TiAl3 (I4/mmm), Ni_Al, D0_22-ordered, aluminum site at Wyckoff 2b
functional: PBEsol
remark: not checked against measurements; it's magnetic in only some functionals
formation energy relative to that of Ni's most stable site (extreme Al-rich limit, where a native defect costs no energy): 2.07 eV
formation energy relative to that of Ni's most stable site (extreme Ti-rich limit, where a native defect costs no energy): 0.66 eV
formation energy relative to that of Ni's most stable site (chemical potentials midway between their two extremes): 0.83 eV